First-principles data

crystal & space group & system & functional & remark & calculated E$_{g}$ [eV] & expt. \\
\hline
Co$_{4}$FeNi$_{2}$ & Cm & - & PBEsol & - & 0.00 & - \\
Al$_{2}$BGaLi$_{4}$Se$_{8}$ & C2 & - & HSE06 & - & 3.58 & - \\
Heusler TiCo2Al & Fm-3m & (110) surface, 8.1 Å film & WC & - & 0.00 & - \\
CdHg$_{2}$STe$_{2}$ & Cmc2$_{1}$ & - & HSE06 & - & 0.62 & - \\
CaMgS$_{2}$ & Cmcm & (001)-oriented surface, film thickness 13.7 Å & r2SCAN & - & 3.67 & - \\
AgO$_{2}$Pt & C2/m & (010)-oriented surface, film thickness 7.7 Å & r2SCAN+rVV10 & - & 0.00 & - \\
CaInN & P4/nmm & (100)-oriented surface, film thickness 10.9 Å & optB88-vdW & - & 0.00 & - \\
ordered SiS$_{0.5}$Se$_{1.5}$ & C2/m & - & HSE06+D3 & - & 3.11 & - \\
Ir$_{2}$Sc$_{3}$Zn & P4/mmm & (110)-oriented surface, film thickness 9.0 Å & SG4 & - & 0.00 & - \\
Mg$_{2}$SiO$_{4}$ (magnesium orthosilicate) & Fddd & (001)-oriented surface, film thickness 13.5 Å & AM05 & - & 3.62 & bulk Mg2SiO4 (forsterite, Pnma): optical gap 7.5 eV (single crystal, onset of absorption, possibly excitonic, band gap may be higher, optical transmission) \\
LaAgAl4Ge2 & R-3m & - & HSE06 & - & 0.00 & - \\
AsPRh & P2$_{1}$ & - & r2SCAN & - & 0.54 & - \\
ordered Sc$_{2}$Te$_{2.5}$Se$_{0.5}$ & C2 & - & HSE06 & - & 1.14 & - \\
ordered Hg$_{0.5}$Zn$_{0.5}$S & - & thin (100)-oriented layer, film thickness ~10 Å, plane indexed on the ordered lattice, Se replacing the outermost S atoms & HSE06 & - & 2.24 & - \\
Nb3Ru & - & (010) film, about 9 Å thick ({110} on the underlying cubic axes), with Ta for the outermost Nb & PBEsol & - & 0.00 & - \\
ordered ZnSe$_{0.125}$Te$_{0.875}$ & Pmm2 & - & M08-SO & - & 3.38 & - \\
LaTiO$_{3}$ (lanthanum titanium trioxide) & C2/m & (001)-oriented surface, film thickness 11.7 Å & HISS+SOC & - & 0.17 & bulk LaTiO3 (orthorhombic perovskite, Pbnm, Pnma): band gap 0.2 eV \\
IrNi4 & I4/m & (110) surface, 11.9 Å film & r2SCAN & - & 0.00 & - \\
AlAs$_{3}$Ga$_{2}$ & I$\bar{4}$m2 & - & PBEsol & - & 0.83 & - \\
Pd3Ni3Ge2Si & P-62m & (10-10) surface, 5.4 Å film & r2SCAN+rVV10 & - & 0.00 & - \\
BiCa$_{3}$NSbSc & C2/c & - & HSE06 & - & 0.37 & - \\
AlBP$_{2}$ & Pmn2$_{1}$ & (100)-oriented surface, film thickness 15.5 Å & HISS & - & 2.23 & - \\
GaIrZr$_{4}$ & I422 & (100)-oriented surface, film thickness 6.6 Å & PBEsol & - & 0.00 & - \\
ordered In$_{0.8}$Al$_{0.2}$N & I$\bar{4}$m2 & (100)-oriented surface, film thickness 3.4 Å & HSE12 & doubtful: the cells may differ in a second way, such as a distortion that only some of them made, so their differences needn't come from the stated change & 2.27 & - \\
Al$_{2}$BP$_{3}$ & - & thin (100)-oriented layer, film thickness ~7 Å, plane indexed on the ordered lattice, Sb replacing the outermost P atoms & HSE06 & - & 0.84 & - \\
AuCa$_{3}$Pd$_{2}$ & P4/mmm & (110)-oriented surface, film thickness 7.4 Å & r2SCAN+SOC & - & 0.00 & - \\
ordered Sc$_{2}$Te$_{0.75}$Se$_{2.25}$ & C2 & - & PBEsol & - & 0.17 & - \\
YNiAl2 & Cmcm & - & LDA & - & 0.00 & - \\
Co$_{4}$Mn & I4/m & (110)-oriented surface, film thickness 11.6 Å & r2SCAN+rVV10 & - & 0.00 & - \\
NaVF4 & P21/c & (001) surface, 7.3 Å film & PBEsol & doubtful: the gap is so narrow that the bands may be crossed or inverted & 0.04 & - \\
FeGeRh$_{2}$ & - & thin (100)-oriented layer, film thickness ~8 Å, plane indexed on the ordered lattice, Mn replacing the outermost Fe atoms & PBEsol & - & 0.00 & - \\
C$_{2}$Hf$_{2}$Ti & C2/m & (100)-oriented surface, film thickness 9.5 Å & r2SCAN+SOC & - & 0.00 & - \\